Formula & Symmetry & Theory & Real part of the dielectric function at 633 nm & Imaginary permittivity ε″ at 633 nm \\
\hline
TaWMoMn & F$\bar{4}$3m, no. 216 & DFT-r2SCAN & -1.0 & 41 \\
Fe$_{6}$AlGe & P4/mmm, no. 123 & DFT-r2SCAN & -3.3 & 19 \\
Ca$_{2}$Zn$_{6}$Sn$_{3}$ & P$\bar{6}$2m, no. 189 & DFT-r2SCAN & 16 & 23 \\
CuAg$_{5}$Zn$_{2}$ & Amm2, no. 38 & DFT-r2SCAN & -21 & 5.1 \\
Ni$_{8}$Ir & I4/mmm, no. 139 & DFT-r2SCAN & -15 & 25 \\
TiFe$_{4}$Si$_{2}$ & P4$_{2}$/mnm, no. 136 & DFT-r2SCAN & -1.7 & 27 \\
Ca$_{2}$Pt$_{4}$Al$_{3}$Ge & P$\bar{4}$m2, no. 115 & DFT-r2SCAN & -8.1 & 15 \\
La$_{2}$Pd$_{5}$Ag & I4/mmm, no. 139 & DFT-r2SCAN & 13 & 21 \\
Ba$_{3}$Rh$_{4}$Zn$_{2}$ & C2/m, no. 12 & DFT-r2SCAN & -0.60 & 18 \\
ThCr2Si2-type LaIr$_{2}$Si$_{2}$ & - & DFT-r2SCAN & 7.0 & 14 \\
Mg$_{5}$Ga$_{4}$ & C2/m, no. 12 & DFT-r2SCAN & -6.0 & 29 \\
Pd$_{5}$Ag & Cmmm, no. 65 & DFT-r2SCAN & -13 & 18 \\
Ni5As & Cmmm & DFT-r2SCAN & -10 & 24 \\
BaMg6Ga2 & P4/mmm & DFT-r2SCAN & -12 & 22 \\
Ag$_{14}$InBi & P4/mmm, no. 123 & DFT-r2SCAN & -19 & 11 \\
RuPd$_{3}$In$_{4}$ & P4/mmm, no. 123 & DFT-r2SCAN & -6.1 & 11 \\
Mg$_{4}$Ir$_{2}$GaSi & P$\bar{6}$m2, no. 187 & DFT-r2SCAN & 2.6 & 15 \\
ordered Cu$_{3}$Sn$_{0.5}$Si$_{0.5}$ & Pmm2, no. 25 & DFT-r2SCAN & 4.2 & 12 \\
HfNbB$_{4}$ & Immm, no. 71 & DFT-r2SCAN & -6.7 & 15 \\
LaY$_{2}$P$_{3}$ & Immm, no. 71 & DFT-r2SCAN & 8.2 & 9.3 \\
Sc$_{2}$Rh$_{5}$Ge & Pbam, no. 55 & DFT-r2SCAN & 10 & 24 \\
ScVGe & P4/nmm, no. 129 & DFT-r2SCAN & 6.0 & 21 \\
Ti$_{2}$Pt$_{3}$Cu$_{2}$ & C2/m, no. 12 & DFT-r2SCAN & 6.9 & 22 \\
Ni$_{4}$IrPt$_{4}$ & I4/mmm, no. 139 & DFT-r2SCAN & -18 & 29 \\
Ni$_{4}$Pd$_{2}$Pt & Cmmm, no. 65 & DFT-r2SCAN & -16 & 18 \\
La$_{2}$Ir$_{3}$AlSi$_{4}$ & P$\bar{4}$m2, no. 115 & DFT-r2SCAN & -1.7 & 13 \\
Ba$_{2}$RhSn$_{2}$ & C2/m, no. 12 & DFT-r2SCAN & 1.2 & 12 \\
Sr2AuIn2 & Amm2 & DFT-r2SCAN & -5.5 & 7.6 \\
InCrSe2 & R3m & DFT-r2SCAN & 13 & 11 \\
BaSc$_{4}$O$_{6}$ & Cmcm, no. 63 & DFT-r2SCAN & -0.22 & 1.8 \\
Sc$_{2}$RuAg$_{3}$ & P4/mmm, no. 123 & DFT-r2SCAN & -4.1 & 14 \\
Pd3PtB & Immm & DFT-r2SCAN & -8.9 & 17 \\